Simulation summary

tetragonal ADA (NH6AsO4) by r2SCAN0 -> calculated min. direct gap 7.66 eV
Sr2(VO)3(SeO3)5 in Pnma, orthorhombic by r2SCAN0 -> calculated min. direct gap 5.33 eV